monoclinic La3YO6 (Cm)
functional: LDA
theoretical band gap Eg: 3.79 eV

trigonal HfTiSnS6 (P3m1)
functional: HSE06+D3(BJ)
theoretical widest gap in the density of states around EF: 1.262 eV
theoretical HOMO-LUMO energy gap ΔEHL: 1.262 eV